{"formula": "tetragonal Li2ZnSnSe4", "sg": "I-4", "case": "+2% (001) biaxial strain", "xc": "DFT-PBEsol", "harmonic mean of the directional hole effective masses [mₑ]": 0.411}
{"formula": "CaH2O2", "sg": "P-3m1", "xc": "rSCAN", "harmonic mean of the directional hole effective masses [mₑ]": 1.314}